Simulation summary

Compound, Symmetry, System, Theory, Remark, Result
CdIrNiGa intermetallic, "F-43m, cubic", -, HSEsol, -, DOS within ~0.2 eV of EF 0.343 states/eV per atom; average band velocity magnitude at EF 8.565 10⁵ m/s
niobium tin selenide (NbSnSe4), -, freestanding sheet, DFT (r2SCAN), -, DOS within ~0.2 eV of EF 0.452 states/eV per atom
Ta4MgC2As, "P-6m2, hexagonal", -, r²SCAN+SOC, -, DOS within ~0.2 eV of EF 0.349 states/eV per atom
NiS2, P63mc, -3.6% uniaxial strain along [11-20], r²SCAN+D3(BJ), -, DOS within ~0.2 eV of EF 0.297 states/eV per atom; strain energy 11.28 meV per atom; stress along the uniaxial loading direction (positive for tension) -6.222 GPa
Ta2MnNi intermetallic, "P4/mmm, tetragonal", in the unit cell of Ta2MnRu, PBEsol+SOC, -, DOS within ~0.2 eV of EF 1.009 states/eV per atom
AuCuAs2O2Se2, "P-4m2, tetragonal", -, DFT-PBEsol, -, DOS within ~0.2 eV of EF 0.126 states/eV per atom
Ti3NbRu3Co, Amm2, -, DFT (r2SCAN), -, DOS within ~0.2 eV of EF 0.423 states/eV per atom; spin polarization around the Fermi energy 32.08 %; maximum site-projected spin moment 1.615 μB
MgCd3Ga5 intermetallic, "Fmm2, orthorhombic", shear strain of +3.6% between the [100] and [001] directions, DFT-PBEsol, -, DOS within ~0.2 eV of EF 0.360 states/eV per atom; strain energy 1.164 meV per atom; shear stress σs 0.592 GPa
gold zinc silicide (Au5Zn4Si), "P4/mmm, tetragonal", -, vdW-DF-cx, -, DOS within ~0.2 eV of EF 0.244 states/eV per atom
La4Ag2PbGa, R-3m, +3.6% uniaxial strain along [11-20], DFT-PBEsol, -, DOS within ~0.2 eV of EF 0.950 states/eV per atom; strain energy 3.624 meV per atom; stress along the uniaxial loading direction (positive for tension) 1.213 GPa
MoCuAl2 intermetallic, "P4/mmm, tetragonal", +2.4% isotropic strain within the (100) plane, DFT-PBEsol, -, DOS within ~0.2 eV of EF 0.640 states/eV per atom; average band velocity magnitude at EF 3.454 10⁵ m/s; strain energy 8.187 meV per atom; mean in-plane stress σ∥ (positive = tensile) 3.737 GPa
ordered Al0.75Ga0.25, "Pm-3m, cubic", -, AM05, doubtful, DOS within ~0.2 eV of EF 0.386 states/eV per atom